Calculated properties

[rev-vdW-DF2] Ru_Ta in TaSi2(10-12) (Si-terminated, site depth 0.8 Å): nearest-neighbor Ru–Ta distance = 3.01 Å